{"formula": "the reaction Ir(hfac)(CO)2* + H* → Ir(CO)2* + Hhfac* on Ir(111)", "case": "Hhfac: hexafluoroacetylacetone (enol), hfac: hexafluoroacetylacetonate", "xc": "harmonic transition-state theory on rev-vdW-DF2", "remark": "this method missed its lab check on barriers; the saddle is only one stage's, and another may be higher; DFT didn't follow the whole path", "log10 k_fwd (s⁻¹ per site, unit coverages) at 200 °C": 2.8, "log10 k_fwd (s⁻¹ per site, unit coverages) at 300 °C": 4.6, "log10 k_fwd (s⁻¹ per site, unit coverages) at 400 °C": 5.8, "log10 of the reverse rate constant in s⁻¹ at 300 °C, per site at unit coverages": 5.9}
{"formula": "H2* + F* -> HF* + H* step on the Mo(321) slab", "xc": "harmonic transition-state theory on rev-vdW-DF2", "remark": "this method missed its lab check on barriers", "log10 k_fwd (s⁻¹ per site, unit coverages) at 200 °C": -1.9, "log10 k_fwd (s⁻¹ per site, unit coverages) at 300 °C": 0.7, "log10 k_fwd (s⁻¹ per site, unit coverages) at 400 °C": 2.5, "log10 of the reverse rate constant in s⁻¹ at 300 °C, per site at unit coverages": 9.6}
{"formula": "the reaction Ru(cymene)(chd)* → Ru(cyclo[CH2CHCHCHCHCH])(cymene)* + H* on Ru(0001) precovered with 10.1 H per nm²", "case": "1.59 nm² cell, chd: 1,3-cyclohexadiene, cymene: p-cymene", "xc": "harmonic transition-state theory on optB88-vdW//rev-vdW-DF2", "remark": "the same calculation in rev-vdW-DF2 missed its lab check on clean surfaces' barriers; the search may have missed a lower arrangement of the layer; may be too fast, as any rise to the separated fragments isn't counted", "log10(k1/s⁻¹), forward step, T = 200 °C": 7.7, "log10(k1/s⁻¹), forward step, T = 300 °C": 8.6, "log10(k1/s⁻¹), forward step, T = 400 °C": 9.3}
{"formula": "elementary step CCHCH2CCCH2CHC* + O* → CCHCH2CCCHCHC* + OH* on Rh(211)", "xc": "harmonic transition-state theory on r2SCAN+rVV10//rev-vdW-DF2", "remark": "the same calculation in rev-vdW-DF2 missed its lab check on barriers; the slab's lower magnetic state isn't used", "log10 k_fwd (s⁻¹ per site, unit coverages) at 200 °C": 3.8, "log10 k_fwd (s⁻¹ per site, unit coverages) at 300 °C": 5.4, "log10 k_fwd (s⁻¹ per site, unit coverages) at 400 °C": 6.5, "log10 of the reverse rate constant in s⁻¹ at 300 °C, per site at unit coverages": -1.4}
{"formula": "elementary step CHCHCHCHCHCHCCH* + * → CHCHCHCHCHCHCC* + H* on Cu(111)", "xc": "harmonic transition-state theory on RPBE//rev-vdW-DF2", "log10(k1/s⁻¹), forward step, T = 200 °C": -0.1, "log10(k1/s⁻¹), forward step, T = 300 °C": 2.3, "log10(k1/s⁻¹), forward step, T = 400 °C": 4.0, "log10 of the reverse rate constant in s⁻¹ at 300 °C, per site at unit coverages": 4.9}
{"formula": "the reaction CoCp(CO)* → Co(CO)* + (Cp)* on Co(0001)", "xc": "harmonic transition-state theory on RPBE//rev-vdW-DF2", "remark": "the saddle has no imaginary mode on a rigid slab; the barrier may be far too high, as the path may not begin at the reactant's lowest pose", "log10(k1/s⁻¹), forward step, T = 200 °C": 0.1, "log10(k1/s⁻¹), forward step, T = 300 °C": 2.4, "log10(k1/s⁻¹), forward step, T = 400 °C": 4.0, "log10 of the reverse rate constant in s⁻¹ at 300 °C, per site at unit coverages": 9.7}
{"formula": "the reaction NH3* + I* → NH2* + HI* on Al-terminated Al3Ti(110)", "xc": "harmonic transition-state theory on RPBE//rev-vdW-DF2", "remark": "a lower minimum lies just before the saddle", "log10 k_fwd (s⁻¹ per site, unit coverages) at 200 °C": -2.7, "log10 k_fwd (s⁻¹ per site, unit coverages) at 300 °C": -0.2, "log10 k_fwd (s⁻¹ per site, unit coverages) at 400 °C": 1.6}
{"formula": "surface reaction SiClF2(ads) → SiF2(ads) + Cl(ads) on C49-TiSi2(021) with Si termination (lattice parameters a < c < b)", "xc": "harmonic transition-state theory on optB88-vdW//rev-vdW-DF2", "remark": "the same calculation in rev-vdW-DF2 missed its lab check on barriers; no saddle was found on the path", "log10(k1/s⁻¹), forward step, T = 200 °C": 9.1, "log10(k1/s⁻¹), forward step, T = 300 °C": 9.8, "log10(k1/s⁻¹), forward step, T = 400 °C": 10.4, "log10 of the reverse rate constant in s⁻¹ at 300 °C, per site at unit coverages": 7.0}
{"formula": "reaction Al(EtCp)Cl* → Al(EtCp)* + Cl* on Al/Ni-terminated NiAl(110)", "xc": "harmonic transition-state theory on r2SCAN+rVV10//rev-vdW-DF2", "remark": "the same calculation in rev-vdW-DF2 missed its lab check on barriers", "log10(k1/s⁻¹), forward step, T = 200 °C": 11.4, "log10(k1/s⁻¹), forward step, T = 300 °C": 11.5, "log10(k1/s⁻¹), forward step, T = 400 °C": 11.7, "log10 of the reverse rate constant in s⁻¹ at 300 °C, per site at unit coverages": 10.7}
{"formula": "reaction Mo((CH3)3CN)* → Mo(CH3C(CH2)(CH3)N)* + H* on Si-terminated hexagonal MoSi2(10-11)", "xc": "harmonic transition-state theory on r2SCAN+rVV10//rev-vdW-DF2", "remark": "the same calculation in rev-vdW-DF2 missed its lab check on barriers", "log10(k1/s⁻¹), forward step, T = 200 °C": -5.1, "log10(k1/s⁻¹), forward step, T = 300 °C": -2.1, "log10(k1/s⁻¹), forward step, T = 400 °C": 0.0, "log10 of the reverse rate constant in s⁻¹ at 300 °C, per site at unit coverages": -2.9}
{"formula": "the reaction C2H4* → 2 CH2* on Si-terminated IrSi(011) (axes b < a < c)", "xc": "harmonic transition-state theory on optB88-vdW//rev-vdW-DF2", "remark": "the same calculation in rev-vdW-DF2 missed its lab check on barriers", "log10(k1/s⁻¹), forward step, T = 200 °C": -2.9, "log10(k1/s⁻¹), forward step, T = 300 °C": -0.1, "log10(k1/s⁻¹), forward step, T = 400 °C": 1.8, "log10 of the reverse rate constant in s⁻¹ at 300 °C, per site at unit coverages": 3.1, "log10 of the probability of reaction per surface impingement from the gas at 300 °C": -8.2}